Calculated properties

compound  case  method  remark  E(+6/+5) − E<sub>V</sub>, with E<sub>V</sub> of amorphous In<sub>2</sub>O<sub>3</sub> [eV]
V_O complex with 2 N replacing 2 neighboring O, near the a-HfO<sub>2</sub>/a-In<sub>2</sub>O<sub>3</sub> interface  a-HfO<sub>2</sub> side of interface 1, d = 2.0 Å  DFT (r2SCAN)  one site in one model; a metastable level in HSE06; the defect moves or rebonds away from this site; a nearby site is lower; a lower state of another sort isn't counted; includes a wider rearrangement of the stack; an unsure charge correction; the same calculation in HSE06 missed its lab check  0.96